Simulation summary

We ran DFT-r2SCAN on W substituting for Ru at the Σ7 (321)[-111] symmetric tilt grain boundary in CsCl-type RuAl (3.0 solute atoms per nm²) (remark: the solute changed the boundary's structure) and found that its shortest W–Ru interatomic distance is 2.46 Å, its shortest W–Al interatomic distance is 2.71 Å, its Bader charge of the W solute is -0.04 e and its change in grain boundary normal expansion with respect to the clean boundary is 0.24 Å.